Simulation summary

With PBEsol, we obtain for Hf4C3S in Cmmm, No. 65 a bulk modulus of 224 GPa. With HSE06, we obtain for Ba2LaTaO6 in R-3, No. 148 (under uniaxial strain of +1.5% in the [1-100] direction) (remark: doubtful) a hole mass (harmonic mean over directions) of 1.602 m_e. With PBEsol, we obtain for Hf3Zr3PdSb2 in P-62m a formation energy of -0.64 eV/atom. With PBEsol+SOC, we obtain for CoFe2 in Cmcm, No. 63 (remark: doubtful) a density of states within about 0.2 eV of the Fermi level of 1.752 states/eV per atom, a largest spin moment on one atom of 1.225 μB and a largest orbital moment on one atom, in size of 0.034 μB. Calculations on AgCu2Bi4 in R-3m, No. 166 with PBEsol yield an elastic constant C33 of 82.92 GPa, an elastic constant C44 of 24.24 GPa, a Poisson's ratio (Hill average) of 0.410, a longitudinal speed of sound in a polycrystal of 2.944 km/s, a transverse speed of sound in a polycrystal of 1.152 km/s and an elastic Debye temperature of 134.9 K. Calculations on CoCuAl2 in P4/mmm, No. 123 (lattice fixed to that of RuCuAl2) with r2SCAN yield a lowest optical phonon at the zone centre (negative if imaginary) of 146.4 cm⁻¹. Calculations on BaZrN2 in P4/nmm (-1.5% uniaxial strain along [001]) with HSE06 (remark: doubtful) yield an electron effective mass of 0.32 m_e. Calculations on UPtP2 in P4/nmm, No. 129 with PBEsol yield a density of 12.51 g/cm³, a mean distance to the nearest neighbour of 2.674 Å, a lattice constant a of 3.811 Å, a lattice constant c of 9.049 Å and a mean distance from the Pt site to its 4 nearest neighbours of 2.610 Å.